AtCsO$_{3}$ (space group R3m) by r²SCAN → conduction-band density-of-states effective mass 0.83 m₀, effective density of states at the conduction band edge at room temperature 1.9e+19 per cm³, energy of the next conduction band above the lowest one 0.00 eV, hole mass 0.73 m₀, hole DOS effective mass 0.71 m₀, effective density of states for holes at room temperature 1.5e+19 per cm³
K$_{2}$O$_{8}$S$_{2}$Zn (space group P2$_{1}$/c) by r²SCAN → conduction-band density-of-states effective mass 0.58 m₀, effective density of states at the conduction band edge at room temperature 1.1e+19 per cm³, energy of the next conduction band above the lowest one 0.42 eV, hole mass 29 m₀, hole DOS effective mass 15 m₀, effective density of states for holes at room temperature 1.5e+21 per cm³